r2SCAN on HSE06 geometries gives a tungsten interstitial defect (W_i) in alpha-GaN (charge +2, spin 1, about Cs symmetry, nucleus: Ga with 3 N at 1.87 to 2.09 Å, 1 W at 2.38 Å and 5 Ga at 2.45 to 2.72 Å, part of the defect, 2.38 Å from the atom with the most spin) (remark: the isotropic part lacks core polarization; in a test radical the isotropic part was over 25% off the all-electron value) a Fermi contact term for ⁶⁹Ga of -227 MHz and a ⁶⁹Ga anisotropic hyperfine parameter b (A∥ = a + 2b) of -5.34 MHz.